Computed values

MgCdO2 (space group Pmmn), neutral O vacancy (next to 2 Cd and 4 Mg), 32-atom cell, from the pure elements / SevenNet-l3i5+D3(BJ) (machine-learned potential) / E_f: 4.40 eV
Sc3Hf5N8 (space group R-3m), neutral V_N (next to 4 Hf and 2 Sc), 32-atom cell, chemical potentials of the pure elements / r2SCAN (remark: doubtful) / E_f: 4.00 eV
HfZrO4 (space group I41/a), neutral H_i, 24-atom cell, chemical potentials of the pure elements / PBEsol / E_f: 2.74 eV
BaCa2Ti2H14 (space group I4/mmm), neutral V_H (2-fold site), 38-atom cell, chemical potentials of the pure elements / r2SCAN / E_f: 0.67 eV
Ir3In7 (space group Im-3m), neutral V_Ir, Ir-rich limit, 40-atom supercell / r2SCAN (remark: doubtful) / E_f: 0.65 eV
HfSeH2 (space group R-3m), neutral Hf vacancy, 32-atom cell, from the pure elements / LDA (remark: doubtful: it includes the strain energy of another functional's geometry) / E_f: 6.04 eV
Ga3Al3N5P (space group Cm), neutral Al_Ga (site 1 of 3), 36-atom cell, chemical potentials of the pure elements / SevenNet-0 (machine-learned potential) / E_f: -1.56 eV
La3Ru2 (space group R-3c), neutral La vacancy, 30-atom cell, La-rich / r2SCAN+SOC (remark: doubtful: it includes the strain energy of another functional's geometry) / E_f: 2.48 eV
TaVAl (space group Imma), neutral Ta_V, 36-atom cell, chemical potentials of the pure elements / MS-B86bl (remark: doubtful: it includes the strain energy of another functional's geometry) / E_f: 0.46 eV
In4PAs3 (space group Pm), neutral H_i, 32-atom cell, chemical potentials of the pure elements / N12 (remark: doubtful: it includes the strain energy of another functional's geometry) / E_f: 1.10 eV
Lu2GeSiO7 (space group Cm), neutral O vacancy (site 1 of 5), 33-atom cell, from the pure elements / PBEsol / E_f: 3.97 eV
FrRb3Se2 (space group P-4m2), neutral Rb vacancy (site 3 of 3), 24-atom cell, from the pure elements / MS-B86bl (remark: doubtful: it includes the strain energy of another functional's geometry) / E_f: 2.34 eV